Calculated properties

tetragonal tungsten disilicide (space group I4/mmm), N at a vacancy trap on the W sublattice / PBEsol on rescaled r2SCAN geometries (remark: not checked against measurements) / log10 of the vacancy concentration per host atom required to trap 50% of the N at 100 °C: -31.8 / log10 of the vacancy concentration per host atom required to trap 50% of the N at 400 °C: -18.1 / log10 of the vacancy concentration per host atom required to trap 50% of the N at 800 °C: -11.7
hexagonal molybdenum phosphide (space group P6̄m2), N at a vacancy trap on the P sublattice / PBEsol on rescaled r2SCAN geometries (remark: not checked against measurements) / log10 of the vacancy concentration per host atom required to trap 50% of the N at 100 °C: -50.4 / log10 of the vacancy concentration per host atom required to trap 50% of the N at 400 °C: -28.4 / log10 of the vacancy concentration per host atom required to trap 50% of the N at 800 °C: -18.2
hexagonal Ti₂AlC (space group P6₃/mmc), N at a vacancy trap on the Al sublattice / r2SCAN (remark: not checked against measurements) / log10 of the vacancy concentration per host atom required to trap 50% of the N at 100 °C: -3.3 / log10 of the vacancy concentration per host atom required to trap 50% of the N at 400 °C: -2.5 / log10 of the vacancy concentration per host atom required to trap 50% of the N at 800 °C: -2.0
VSi2 (space group P6222), N trapped at a vacancy of Si / r2SCAN (remark: not checked against measurements) / log10 of the vacancy concentration per host atom required to trap 50% of the N at 100 °C: -20.0 / log10 of the vacancy concentration per host atom required to trap 50% of the N at 400 °C: -11.4 / log10 of the vacancy concentration per host atom required to trap 50% of the N at 800 °C: -7.4